First-principles data

ZrTi2V2N5 (I4/mmm), (110) surface, 8.5 Å film
functional: hybrid DFT (HSE06)
remark: doubtful: it includes the strain energy of another functional's geometry
γ_surf: 1.10 J/m^2

trigonal Sr2Ag6Sn(11-20) (P-3m1), 11.9 Å thick
functional: hybrid DFT (HSE06)
remark: doubtful: it includes the strain energy of another functional's geometry
γ_surf: 0.64 J/m^2

rutile-type iridium oxide(101), 7.7 Å thick
functional: MACE-MPA-0 (machine-learned potential)
γ_surf: 1.69 J/m^2

tetragonal BaZnBiSb(100) (I4/mmm), 6.8 Å thick
functional: DFT (PBEsol)
γ_surf: 0.62 J/m^2

Hf2CuIn (I4/mmm), (100) surface, 6.6 Å film
functional: PET-OMat-S (machine-learned potential)
γ_surf: 1.49 J/m^2

hexagonal rhenium trioxide(10-10) (P6/mmm), 15.4 Å thick
functional: DFT (r2SCAN)
γ_surf: 1.08 J/m^2

monoclinic Pt6Ni2Al(100) (C2/m), 8.1 Å thick
functional: PET-OMat-S (machine-learned potential)
γ_surf: 2.04 J/m^2

orthorhombic Ag2CuAl2(010) (Imm2), 5.6 Å thick
functional: DFT (PBEsol)
γ_surf: 1.36 J/m^2

antifluorite dimagnesium carbide(111), 12.5 Å thick
functional: DFT (r2SCAN)
γ_surf: 0.97 J/m^2

orthorhombic CaAg2SiSe4(100) (I222), 10.6 Å thick
functional: hybrid DFT (HSE06)
remark: doubtful: the cells may differ in a second way, such as a distortion that only some of them made, so their differences needn't come from the stated change
γ_surf: 0.27 J/m^2

tetragonal Co2PdNi2(110) (I4/mmm), 3.6 Å thick
functional: MACE-MPA-0 (machine-learned potential)
γ_surf: 1.95 J/m^2

Mg3Ir2Cu (Cmmm), (100) surface, 6.4 Å film
functional: PET-MAD-S 1.6 (machine-learned potential)
γ_surf: 1.72 J/m^2

Ce2O2S (P-3m1), (11-20) surface, 3.9 Å film
functional: PET-OMat-S (machine-learned potential)
γ_surf: 0.79 J/m^2

orthorhombic ordered NiGe0.25Si0.75(100) (Pmn2_1), 8.3 Å thick
functional: SevenNet-l3i5 (machine-learned potential)
γ_surf: 1.56 J/m^2

tetragonal ordered TiIn0.5Al0.5(110) (P4/mmm), 4.1 Å thick
functional: DFT (PBEsol)
γ_surf: 1.66 J/m^2

Nb2Co2GaSb (I-42d), (110) surface, 6.1 Å film
functional: DFT (LDA)
remark: doubtful: it includes the strain energy of another functional's geometry
γ_surf: 2.60 J/m^2

trigonal V2Mo3Cr4(10-10) (P-3m1), 7.3 Å thick
functional: DFT (PBEsol)
γ_surf: 3.51 J/m^2

hexagonal ordered In1.5Al0.5O3(11-20) (P-6m2), 6.8 Å thick
functional: DFT (r2SCAN)
γ_surf: 1.14 J/m^2

monoclinic La3GaSi(010) (P2_1/m), 4.9 Å thick
functional: DFT (r2SCAN)
remark: doubtful: it includes the strain energy of another functional's geometry
γ_surf: 0.85 J/m^2

tetragonal MgHfPt2Bi2(110) (I-42d), 4.6 Å thick
functional: DFT (r2SCAN)
remark: doubtful: it includes the strain energy of another functional's geometry
γ_surf: 0.97 J/m^2

full-Heusler ZrNi2In(110), 8.8 Å thick
functional: PET-MAD-S 1.6 (machine-learned potential)
γ_surf: 1.64 J/m^2

tetragonal LaPtPdGa2(100) (P4/nmm), 8.6 Å thick
functional: HSE12s
remark: doubtful: it includes the strain energy of another functional's geometry
γ_surf: 1.17 J/m^2

tetragonal InGaAsSb(110) (P4mm), 10.8 Å thick
functional: r2SCAN+SOC
γ_surf: 0.20 J/m^2

triclinic Ti5Mo(110) (P-1), 7.9 Å thick
functional: EAM (force field)
γ_surf: 1.60 J/m^2